Formula & Theory & Arithmetic mean of the Voigt and Reuss shear moduli [GPa] & Hill Young's modulus E$_{H}$ [GPa] & c$_{11}$ [GPa] & c$_{12}$ [GPa] & c$_{13}$ [GPa] \\
\hline
anti-K2NiF4-type Bi$_{2}$Ca$_{4}$O & r²SCAN & 33.87 & 82.78 & 102.6 & 24.34 & 26.67 \\